LAK predicts that HfZr4Cu in #123 has a density of electronic states g(E) within roughly 0.2 eV on either side of the Fermi level of 1.042 states/eV per atom.
PBEsol predicts that Sc4PAs3 in #65 (+1.5% uniaxial strain along [010]) has a density of electronic states g(E) within roughly 0.2 eV on either side of the Fermi level of 0.137 states/eV per atom, an E_strained − E_unstrained of 2.735 meV atom⁻¹ and a σ (uniaxial, tension positive) of 2.909 GPa.
PBEsol predicts that TiHfB2 in Amm2 has a density of electronic states g(E) within roughly 0.2 eV on either side of the Fermi level of 0.578 states/eV per atom, an average electron speed at the Fermi level of 3.630 10⁵ m/s, a modulus of rigidity (Hill average) of 177.5 GPa, an E_VRH of 414.4 GPa, an isotropically averaged Drude plasma energy of 4.621 eV and a ρ × λ (directional average) of 10.36 10⁻¹⁶ Ω m².
HSE06 gives α′-Ag3In (+1.12% shear strain between [001] and [110]) a density of electronic states g(E) within roughly 0.2 eV on either side of the Fermi level of 0.245 states/eV per atom, an average electron speed at the Fermi level of 14.23 10⁵ m/s, an E_strained − E_unstrained of 0.365 meV atom⁻¹ and a tangential stress of 0.578 GPa.
PBEsol gives ZrRuAg2 in #123 a density of electronic states g(E) within roughly 0.2 eV on either side of the Fermi level of 0.143 states/eV per atom, a modulus of rigidity (Hill average) of 74.43 GPa, an E_VRH of 194.4 GPa, a C11 of 247.5 GPa, a C12 of 177.0 GPa and a C13 of 110.1 GPa.
r2SCAN+D3(BJ) gives ZrTe2S in P21/m a density of electronic states g(E) within roughly 0.2 eV on either side of the Fermi level of 0.163 states/eV per atom.
HSE06 gives NbRh2Hg in #139 (+1% biaxial strain in the (001) plane) a density of electronic states g(E) within roughly 0.2 eV on either side of the Fermi level of 0.343 states/eV per atom, an average electron speed at the Fermi level of 6.617 10⁵ m/s, an E_strained − E_unstrained of 2.233 meV atom⁻¹ and an average of the two in-plane principal stresses (tension taken as positive) of 2.139 GPa.
LDA gives L12 VIr3 a density of electronic states g(E) within roughly 0.2 eV on either side of the Fermi level of 0.570 states/eV per atom and an average electron speed at the Fermi level of 4.671 10⁵ m/s.
LDA gives SrAgO2 in #123 a density of electronic states g(E) within roughly 0.2 eV on either side of the Fermi level of 0.154 states/eV per atom, an average electron speed at the Fermi level of 8.227 10⁵ m/s, a modulus of rigidity (Hill average) of 59.33 GPa, an E_VRH of 152.9 GPa, a C11 of 323.5 GPa and a C12 of 129.2 GPa.
optB88-vdW gives Ti4VC4 in #87 (on the lattice of Ti4HfC4) a density of electronic states g(E) within roughly 0.2 eV on either side of the Fermi level of 0.553 states/eV per atom.
HSE06 predicts that Fe2Pt in Cmmm has a density of electronic states g(E) within roughly 0.2 eV on either side of the Fermi level of 0.397 states/eV per atom, a spin polarisation of the electronic states near the Fermi level of -54.37 % and a largest on-site spin moment of 3.406 μB.
PBEsol gives SrCaIr2Fe2Sn4 in #21 (remark: not the ground state) a density of electronic states g(E) within roughly 0.2 eV on either side of the Fermi level of 1.095 states/eV per atom, a spin polarisation of the electronic states near the Fermi level of -47.05 % and a largest on-site spin moment of 2.073 μB.
AM05 gives YZr2N3 in #139 (-0.5% biaxial strain in the (001) plane) a density of electronic states g(E) within roughly 0.2 eV on either side of the Fermi level of 0.261 states/eV per atom, an E_strained − E_unstrained of 1.283 meV atom⁻¹ and an average of the two in-plane principal stresses (tension taken as positive) of -2.878 GPa.
HSE06 gives Ta3W2Nb in #123 a density of electronic states g(E) within roughly 0.2 eV on either side of the Fermi level of 0.779 states/eV per atom.
HSE06 gives SrZn2InSi in I4mm a density of electronic states g(E) within roughly 0.2 eV on either side of the Fermi level of 0.184 states/eV per atom.
LDA predicts that Nb2SiSb3 in #115 has a density of electronic states g(E) within roughly 0.2 eV on either side of the Fermi level of 0.356 states/eV per atom.
r²SCAN predicts that TaRuIrCu in #47 has a density of electronic states g(E) within roughly 0.2 eV on either side of the Fermi level of 0.887 states/eV per atom and an average electron speed at the Fermi level of 2.818 10⁵ m/s.
AM05 gives Co2PtNiAl2 in P4mm a density of electronic states g(E) within roughly 0.2 eV on either side of the Fermi level of 0.804 states/eV per atom, a spin polarisation of the electronic states near the Fermi level of -42.10 % and a largest on-site spin moment of 1.429 μB.
r²SCAN predicts that In2Al2GaN4As in Imm2 has a density of electronic states g(E) within roughly 0.2 eV on either side of the Fermi level of 0.032 states/eV per atom.
HISS gives ZrOsSi in #189 a density of electronic states g(E) within roughly 0.2 eV on either side of the Fermi level of 0.379 states/eV per atom.
GAM gives MnGaGe in #129 (+2.25% shear strain between [110] and [001]) a density of electronic states g(E) within roughly 0.2 eV on either side of the Fermi level of 0.558 states/eV per atom, a spin polarisation of the electronic states near the Fermi level of -25.78 %, a largest on-site spin moment of 3.286 μB, an E_strained − E_unstrained of 1.522 meV atom⁻¹ and a tangential stress of 1.312 GPa. Experimentally, unstrained MnGaGe (Cu2Sb type, P4/nmm) has an ordered moment of 1.66 μB (for Mn, M(I) site).
HSEsol predicts that TiAl2 in Cmcm has a density of electronic states g(E) within roughly 0.2 eV on either side of the Fermi level of 0.501 states/eV per atom.
AM05 predicts that Mo2InC in R3m has a density of electronic states g(E) within roughly 0.2 eV on either side of the Fermi level of 0.578 states/eV per atom and an average electron speed at the Fermi level of 4.482 10⁵ m/s.
PBEsol gives GeSb3 in #166 a density of electronic states g(E) within roughly 0.2 eV on either side of the Fermi level of 0.435 states/eV per atom.